Computed values

Within r2SCAN+rVV10, polar orthorhombic (Pca21) Hf0.5Zr0.5O2 with Ga on 6.25% of the cation sites, Sc on 6.25% of the cation sites and compensating vacancies on 3.12% of the O sites (stress-free, one quasi-random Hf14Zr14Ga2Sc2O62 cell, single domain, axis 1 the long one and 3 along the polarization as counted from fluorite) (remark: not checked against measurements; a more distorted form of the stress-free polar phase is lower) is found to have a piezoelectric tensor component d33 of -2.9 pm/V, a piezoelectric tensor component d31 of -4.7 pm/V, a piezoelectric tensor component d32 of -2.2 pm/V, a piezoelectric tensor component d15 of -3.6 pm/V, a piezoelectric tensor component d24 of 7.0 pm/V and a d33,f (clamped film, along c) of -4.84 pm/V.